Simulation summary

crystal	system	functional	minimum H–Si interatomic distance in charge state +1 [Å]	minimum H–Si interatomic distance in charge state -1 [Å]
zinc-blende GeSi	H at an interstitial site (H(i))	r2SCAN	1.53	1.60